Calculated properties

formula & space group & theory & heat of formation [eV atom⁻¹] \\
\hline
zirconium rhodium silicide (Zr$_3$Rh$_5$Si$_2$) & P4/mbm, No. 127 & r2SCAN meta-GGA & -0.96 \\